DFT results

[r²SCAN+rVV10] H₂S adsorbed on the clean m-WO₃(001) surface, coverage 0.92 × 10¹⁴ cm⁻², molecular state: shortest bond from adsorbate S to surface W = 2.82 angstrom, d_min(H···O) for S-H···O hydrogen bonds donated by the adsorbate = 2.06 angstrom, largest change in S-H bond length on adsorption = 0.011 angstrom
[rev-vdW-DF2] BuSH adsorbed on W(110), with half a layer of O in threefold hollows (2×1), coverage 0.88 × 10¹⁴ cm⁻², molecular state (remark: at best metastable, as a reacted form is lower in r2SCAN+rVV10): shortest bond from adsorbate S to surface W = 2.45 angstrom
[r²SCAN+rVV10] H₂S adsorbed on clean tetragonal W₂N(001) (β-Mo₂N type), coverage 0.68 × 10¹⁴ cm⁻², molecular state (remark: the clean slab may have lower forms; the surface is metastable, as it has a lower form; at best metastable, as a reacted form is lower in r2SCAN+rVV10; a bond of the surface opens): shortest bond from adsorbate S to surface W = 2.53 angstrom, d_min(H···N) for S-H···N hydrogen bonds donated by the adsorbate = 2.17 angstrom, largest change in S-H bond length on adsorption = 0.026 angstrom